Task: estimate the a test of r2SCAN's magnetic order (no splitting calculated) result for orthorhombic MnFeO₄H₂ (Fdd2).
Answer: HSE06-calculated average altermagnetic (AM) splitting of opposite-spin bands 0.000 eV

Task: estimate the DFT-r2SCAN result for rhombohedral CaGeSi₃ (R3m).
Answer: total magnetic moment per atom 0.00 μB/atom